DFT results

compound	space group	system	method	remark	surface energy σ [J/m²]
Ca2Hf3O8	No. 12	(31-1) slab	r2SCAN	-	0.98
Cs8Ga27Sb19	No. 146	(21-31) slab	r2SCAN+rVV10	may be polar	0.64
Li2Mg2SiTe	No. 166	(01-18) slab	r2SCAN	-	0.61
ZnGa2ON2	No. 156	(01-18) slab	r2SCAN	may be polar	1.79
ordered In0.5Ga0.5Te	No. 160	(11-20) slab	r2SCAN	-	0.49
ZnBeSi2N4	No. 82	(110) slab	r2SCAN	-	2.43
ordered Mg0.25Cd0.75	No. 221	(110) slab	r2SCAN	-	0.60
YMoN2	No. 62	(101) slab	r2SCAN	-	2.02
Nd2BiO2	No. 139	(102) slab	r2SCAN+rVV10	-	0.98
CsMoOBr2F3	C2/m	(100) surface	r2SCAN+rVV10	perhaps lowered by a distortion	0.14
AgGe2P3	No. 36	(311) slab	r2SCAN	may be polar	0.57
SrGe7N10	No. 7	(100) slab	r2SCAN	-	1.25
HgBeTe2	No. 122	(100) slab	r2SCAN	-	0.37
BeGeN2	No. 33	(110) slab	r2SCAN+rVV10	-	2.35
MoTc2Si	No. 123	(104) slab	PBEsol	-	2.48
L10 MnGa	-	(101) slab	r2SCAN	-	1.14